According to HSE, AgCuGe2Te4 (Fmm2) has a computed electronic band gap Eg with SOC included of 0.00 eV.